In3P2As [P3m1], (11-20) surface, 4.3 Å film | PBE+D3(BJ) | ionization energy: 5.2 eV
hexagonal ScTlS2 (11-20) surface [P63/mmc], d_slab = 9.5 Å | DFT (LDA) | ionization energy: 4.5 eV
orthorhombic GeSe2 (010) surface [Fdd2], d_slab = 15.5 Å | DFT (LDA) | ionization energy: 5.9 eV
orthorhombic CsRbO2 (100) surface [Imm2], d_slab = 6.3 Å | DFT-PBEsol | ionization energy: 1.9 eV
orthorhombic SnSi3 (100) surface [Pmn21], hydrogen-terminated film, 4.0 Å thick | WC | ionization energy: 5.0 eV
SnSSe [P3m1], sheet, 3 layers | DFT (LDA) (remark: doubtful) | ionization energy: 6.4 eV
sudovikovite (PtSe2), two-dimensional crystal, number of layers: 1 | rev-vdW-DF2 | ionization energy: 5.9 eV
orthorhombic LiSi2N3 (110) surface [Cmc21], d_slab = 9.2 Å | PBE0@PBE | ionization energy: 6.7 eV
CuPt-ordered InGaP2 (11-20) surface, d_slab = 6.1 Å | DFT-PBE | ionization energy: 5.3 eV
tetragonal PbSnSe2 (100) surface [P4/nmm], d_slab = 4.3 Å | DFT-PBE | ionization energy: 4.7 eV
monoclinic In3PAsSb (010) surface [Cm], d_slab = 4.4 Å | DFT-PBEsol | ionization energy: 5.1 eV
TlGaTe2 [I4/mcm], (100) surface, 12.5 Å film | DFT (r2SCAN) | ionization energy: 5.6 eV
galena (PbS) [Fm-3m], (001) surface plane, d_slab = 8.9 Å | DFT-PBEsol | ionization energy: 4.4 eV; vs expt.: PbS (Fm-3m): ionisation energy = 5 eV (photoemission threshold)
Sn3SSe5, two-dimensional crystal | DFT (r2SCAN) (remark: doubtful) | ionization energy: 6.3 eV
monoclinic Na2Be2O3 (001) surface [P21/c], d_slab = 12.3 Å | PBEsol+D3(BJ) | ionization energy: 4.7 eV
SnGeSe4, sheet | RPBE | ionization energy: 5.8 eV